With rev-vdW-DF2, we obtain for iron cluster (n = 3) on a bare GaN(10-10) substrate (most stable cluster geometry obtained, surface reaction not included) (remark: the same calculation in r2SCAN+rVV10 missed its lab check; the intact adatom is only metastable; a cluster changed between flat and heaped in this method) a cluster binding energy per atom vs. separated adatoms on the surface (positive = bound) of 0.84 eV and an adatom detachment energy (one atom, final state an isolated adatom) of 1.11 eV.
With r²SCAN+rVV10, we obtain for tantalum cluster (n = 6) on a bare ZrN(100) substrate (most stable cluster geometry obtained, surface reaction not included) (remark: this method missed its lab check; a larger cell may hold a lower, longer shape) a cluster binding energy per atom vs. separated adatoms on the surface (positive = bound) of 1.86 eV, a formation energy per atom with respect to bulk metal of 1.63 eV, a per-atom atomization energy of the supported cluster, to free atoms and the bare surface of 6.68 eV, a fragmentation energy, N → 4 + 2 atoms, both fragments adsorbed of 2.15 eV and a fragmentation energy, N → 3 + 3 atoms, both fragments adsorbed of 3.78 eV.